Calculated properties

Crystal & Space group & Case & Theory & Result \\
\hline
SrUO4 & R-3m & (11-20) surface, 3.9 Å film & HISS & theoretical band gap E$_{g}$ 4.72 eV \\
V2CrCo & P4/mmm & - & PBEsol & frequency of the lowest Γ-point optical mode (negative values denote imaginary frequencies) 170.3 cm⁻¹ \\
tetragonal yttrium antimonide Y$_{2}$Sb(001) surface & P4/nmm & thickness t = 8.4 Å & HSE06 & electron work function 2.39 eV \\
hexagonal calcium platinum arsenide CaPtAs(11$\bar{2}$0) surface & P$\bar{6}$m2 & thickness t = 10.5 Å & MVS & electron work function 4.16 eV \\